Computed values

DFT-r2SCAN predicts that an ordered alloy with Ti on 1 of 16 Si sites in Si in Fd-3m (neutral Si15Ti cell of symmetry F-43m, in tension along [111], other stresses relaxed) has a transverse strain along [1-10] at 15% tensile strain of -2.8 %, a transverse strain along [1-10] at 17.5% tensile strain of -3.1 %, a transverse strain along [1-10] at 18.4% tensile strain of -3.3 %, a transverse strain along [1-10] at 20% tensile strain of -3.5 % and a transverse strain along [1-10] at 22.5% tensile strain of -3.5 %.
DFT-r2SCAN predicts that an ordered alloy with Mn substituting for 1 of 8 Al atoms in AlN in P63mc (WZ structure, P3m1 Al7MnN8 cell, charge state q = 0, tension ∥ [0001], other σij = 0) has a lateral strain normal to both the tensile axis and [2-1-10] at 15% elongation of -2.1 %, a lateral strain normal to both the tensile axis and [2-1-10] at 16.2% elongation of -2.1 %, a lateral strain normal to both the tensile axis and [2-1-10] at 16.7% elongation of -2.0 % and a lateral strain normal to both the tensile axis and [2-1-10] at 17.5% elongation of -2.0 %.